Calculated properties

At the DFT-HSE06 level, Mg at an interstitial site (Mg_{i}) in alpha-SnO (remark: an unsure finite-size correction; a lower state may be missing; a less sure level; a charge may not be stable; this method missed its lab check) shows a transition level above valence band (+2/+1) of 0.21 eV, a transition level below conduction band (+2/+1) of 0.14 eV, a transition level above valence band (+1/0) of 0.29 eV and a transition level below conduction band (+1/0) of 0.06 eV.

According to r²SCAN with semicore states, an O atom (bonded to 3 In and 1 Ga at 1.95 to 2.42 Å) in amorphous indium gallium zinc oxide with an atomic ratio of In:Ga:Zn = 10:1:1 (sample 2, generated by quenching, no defect introduced) (remark: such values missed their lab check; a learned potential made the glass) has a quadrupole coupling C_Q of ¹⁷O of -1.94 MHz.

According to DFT-r2SCAN, NaCl [Fm-3m] has a Bader charge of Cl (on the site beside 6 Na) of -0.88 e and a Bader charge of Na (on the site beside 6 Cl) of 0.88 e.

According to harmonic transition-state theory on r²SCAN+rVV10//rev-vdW-DF2, the reaction CH3CCH* + O* → CH2CCH* + OH* on W(110) (remark: the same calculation in rev-vdW-DF2 missed its lab check on barriers) has a log10 of the forward rate constant in s⁻¹ (200 °C, per site at unit coverages) of -5.7, a log10 of the forward rate constant in s⁻¹ (300 °C, per site at unit coverages) of -2.5, a log10 of the forward rate constant in s⁻¹ (400 °C, per site at unit coverages) of -0.2 and a log10 of the backward rate constant in s⁻¹ (300 °C, per site at unit coverages) of 10.0.